Computed values

According to r²SCAN+rVV10 shifted to the HSE06 gap, trigonal In3FrCl8 (space group No. 164) has a n_∞ of 1.65, an electronic dielectric constant of 2.73, a RI at 589 nm of 1.70, a long-wavelength refractive-index anisotropy of 0.056, a birefringence at 589 nm of 0.070 and an Abbe no. of 18. At the r²SCAN shifted to the HSE06 gap level, tetragonal VK2RbO4 (space group No. 121) shows a n_∞ of 1.70, an electronic dielectric constant of 2.89, a RI at 589 nm of 1.73, a long-wavelength refractive-index anisotropy of 0.010, a birefringence at 589 nm of 0.011 and an Abbe no. of 33. At the r²SCAN+rVV10 shifted to the HSE06 gap level, triclinic BiAs2S4 (space group No. 1) shows a n_∞ of 3.11, an electronic dielectric constant of 9.69, a RI at 589 nm of 3.85, a long-wavelength refractive-index anisotropy of 0.329, a birefringence at 589 nm of 0.617 and an absorption threshold for vertical transitions at α = 1 μm⁻¹ of 1.99 eV. According to r²SCAN shifted to the HSE06 gap, rhombohedral Pb8InK3Rb2 (space group No. 166) has a n_∞ of 5.94, an electronic dielectric constant of 35.2, a RI at 589 nm of 2.41, a long-wavelength refractive-index anisotropy of 2.042, a birefringence at 589 nm of 1.397 and an absorption threshold for vertical transitions at α = 1 μm⁻¹ of 0.36 eV. At the r²SCAN+U shifted to the HSE06 gap level, tetragonal MnTl2F5 (space group No. 123) shows a n_∞ of 1.68, an electronic dielectric constant of 2.82, a RI at 589 nm of 1.70, a long-wavelength refractive-index anisotropy of 0.037, a birefringence at 589 nm of 0.040 and an Abbe no. of 41. At the r²SCAN shifted to the HSE06 gap level, KCmO2 (space group R-3m) shows a n_∞ of 1.93, an electronic dielectric constant of 3.74, a RI at 589 nm of 1.98, a long-wavelength refractive-index anisotropy of 0.119, a birefringence at 589 nm of 0.135 and an Abbe no. of 28. At the r²SCAN+rVV10 shifted to the HSE06 gap level, monoclinic C14H17NO2 (space group No. 4) shows a n_∞ of 1.68, an electronic dielectric constant of 2.82, a RI at 589 nm of 1.70, a long-wavelength refractive-index anisotropy of 0.055, a birefringence at 589 nm of 0.063 and an Abbe no. of 36. According to r²SCAN+rVV10 shifted to the HSE06 gap, monoclinic LaAgRbBr5 (space group No. 15) has a n_∞ of 1.81, an electronic dielectric constant of 3.29, a RI at 589 nm of 1.86, a long-wavelength refractive-index anisotropy of 0.033, a birefringence at 589 nm of 0.039 and an Abbe no. of 25.